First-principles data

| Compound | Space group | Method | Result |
|---|---|---|---|
| AuGdSn | F-43m, no. 216 | r2SCAN | magnetic moment 0.00 μ_B/atom |
| half-Heusler PdSnZr | - | the RPA on formation and cohesion (on PBEsol's orbitals) | cohesive energy in the random-phase approximation 5.10 eV/atom |
| Bi$_{2}$Na$_{2}$O$_{5}$Sr | P1, no. 1 | r2SCAN+rVV10 | D$_{calc}$ 6.69 g cm⁻³; cohesive energy (E$_{coh}$) 4.18 eV/atom |
| CaCrO$_{2}$ | P4/mmm, no. 123 | r2SCAN+U | site magnetic moment (max.) 2.74 μ_B; magnetic polarization J 0.00 T; ferromagnetic stabilization energy relative to the lowest competing magnetic order -356 meV per magnetic atom |